{"formula": "Ca4PrTb3Al4Te16(100) surface", "sg": "P-1", "xc": "r2SCAN+rVV10", "specific surface energy [J/m²]": 0.49}
{"formula": "Sr3TeSe2", "sg": "Immm", "case": "(001) surface", "xc": "r2SCAN+rVV10", "ionization potential (IP) [eV]": 4.53}
{"formula": "chalcopyrite BeGeAs2", "xc": "the study of doping limits (r2SCAN, against HSE06's band edges)", "p-type doping limit relative to the valence band maximum [eV]": -0.46, "n-type pinning energy below the CBM [eV]": 0.14}
{"formula": "Ba2Mg2Zn2B3As4N3", "sg": "P-1", "xc": "r²SCAN", "V/N [A^3/atom]": 19.6}